[rev-vdW-DF2] reaction CoO(tmeda)* → Co(tmeda)* + O* on Co(0001), tmeda: tetramethylethylenediamine: cobalt-oxygen distance in the activated complex (bond being broken) = 2.29 angstrom, magnitude of the imaginary frequency at the transition state in the rigid-slab approximation = 17 1/cm, net QTAIM charge on the adsorbate in the transition state = -0.36 e, ΔE_ZPE‡ for the forward reaction = -0.01 eV